Within RPBE, diffusion of the pair of substitutional Si and a vacancy on Ti sites along the Σ5 (210)[001] symmetric tilt grain boundary in rock-salt TiN (remark: not checked against measurements; not relaxed in its magnetic state) is found to have a segregation energy relative to the same defect in bulk TiN (negative = favourable) of -1.10 eV.